Calculated properties

Al(CH3)Cl2* fragmentation step giving AlCl2* + CH3* on an Rh(211) slab by rev-vdW-DF2 (remark: this method missed its lab check) => transition-state energy relative to the adsorbed reactant 0.05 eV, TS energy vs. gas-phase reactant -2.73 eV
initially bare bixbyite In2O3(111), after replacing 3.4 O per nm² by S, cell area 1.78 nm² by HSE06//r2SCAN+rVV10 => vacuum potential energy step change from the unmodified surface, relative to the deep-slab potential 0.67 eV
*TiF → *Ti + *F on TiSi2(021) (C49 phase, Si-terminated, a < c < b) by harmonic transition-state theory on rev-vdW-DF2 (remark: this method missed its lab check on barriers) => decadic logarithm of the forward rate coefficient in s⁻¹ at 200 °C 1.2, decadic logarithm of the forward rate coefficient in s⁻¹ at 300 °C 3.1, decadic logarithm of the forward rate coefficient in s⁻¹ at 400 °C 4.5, 300 °C reverse rate constant per site at unit coverages, log10(k/s⁻¹) 11.5
4H-SiC (P63mc), Zn on Si's site, 4H polytype, charge +1, spin 3/2, on the hexagonal site of Si, about C3v symmetry, nucleus: C with 4 Si at 1.88 to 1.89 Å, 2.95 Å from the atom with the most spin, mean of 3 alike by HSE06 => ¹³C hyperfine tensor eigenvalue with the smallest absolute value 1.34 MHz, intermediate-magnitude principal value of the ¹³C hyperfine tensor 1.52 MHz, largest-magnitude principal component of the carbon-13 HFC tensor 6.71 MHz, core-polarization contribution to the ¹³C isotropic hyperfine coupling constant -1.90 MHz
InGaZnO4 in the amorphous phase, Zn atom (neighbours O at 1.97, 2.06, 2.07, 2.15 and 2.30 Å; H at 2.00 Å; nearest metal Zn at 2.73 Å; 2.0 Å from the defect) at interstitial H (charge 0; as H on metal; nearest metals Zn at 1.7 Å, Zn at 2.0 Å, Ga at 2.7 Å, Zn at 2.9 Å and In at 3.2 Å) by LAK on r2SCAN geometries (remark: a learned potential made the glass; the isotropic part lacks core polarization; this form is never the stable one in HSE06) => contact hyperfine coupling to the Zn-67 nucleus -18.1 MHz, principal value of A(⁶⁷Zn) with the smallest magnitude -10.4 MHz, intermediate-magnitude principal component of the zinc-67 hyperfine interaction -21.6 MHz, ⁶⁷Zn HFC tensor principal value of greatest magnitude -22.3 MHz
*CH3NCHO + *O → *CH3NCO + *OH on Cu(111) by rev-vdW-DF2 => d(C–H) at the transition state for the bond being cleaved 1.45 Å, H–O distance in the transition state, forming bond 1.18 Å, TS imaginary mode frequency with a frozen slab (absolute value) 1375 cm-1, transition-state net Bader charge of the adsorbate -1.43 e, zero-point energy contribution to the forward activation barrier -0.20 eV
gaseous H2, 10 Pa in N2 carrier gas at 100 Pa by unimolecular rate theory on r2SCAN-D4//PBE0-D3(BJ) (remark: the same calculation in ωB97M-V missed its lab check on main-group rates) => log10 of an upper bound on the total one-step unimolecular decomposition rate in s⁻¹ at 100 °C -51.9, log10 of an upper bound on the total one-step unimolecular decomposition rate in s⁻¹ at 200 °C -39.4, log10 of an upper bound on the total one-step unimolecular decomposition rate in s⁻¹ at 300 °C -31.3, log10 of an upper bound on the total one-step unimolecular decomposition rate in s⁻¹ at 400 °C -25.6
wurtzite GaN (P6_3mc, #186), C atom occupying a N lattice site (CN) by DD-RSH-CAM => C–Ga nearest-neighbour bond length for charge +1 2.00 Å, distance of the C atom from the lattice site, charge +1 0.07 Å, C–Ga nearest-neighbour bond length for charge 0 1.97 Å, distance of the C atom from the lattice site, charge 0 0.06 Å, C–Ga nearest-neighbour bond length for charge -1 1.93 Å, distance of the C atom from the lattice site, charge -1 0.00 Å
[Co(H2O)6]²⁺ + N2H4 ⇌ [Co(N2H4)(H2O)5]²⁺ + H2O in water, ligand, in any protonation state: hydrazine by ωB97M-V/SMD//B3LYP-D4 with no outer waters (remark: this method missed its lab check; the method's mean absolute error on like measurements is 8.1 log units) => base-10 logarithm of the binding constant K at 25 °C 4.5, standard reaction free energy ΔG° at 25 °C -25.5 kJ mol⁻¹
elementary step MoO2I* + * → MoO2* + I* on Mo3Si(110) with Si termination by rev-vdW-DF2 (remark: this method puts whole depositions too far uphill) => ΔrE for separately adsorbed species -0.02 eV
amorphous Al2O3 with 7.2×10¹⁴ OH/cm², bis(cyclopentadienyl)dihydridomolybdenum adsorbed on a full inhibitor layer of acetic acid (bound by AcOH + OH* → C2H3O2* + H2O; 5.4 per nm²), less one molecule per cell,, supercell area of 1.11 nm² by r2SCAN+rVV10 (remark: not checked against measurements; one patch of a glass that a learned potential made; the reference layer relaxed to a lower form; the slab has a lower form) => adsorption energy of the intact molecule, negative when bound -0.79 eV
SiHOC(CH3)(CHC(CH3)(O))* on Mo(110) by rev-vdW-DF2 (remark: this method missed its lab check) => formation energy with CH4(g), H2O(g), SiH4(g) and H2(g) as reference species 1.51 eV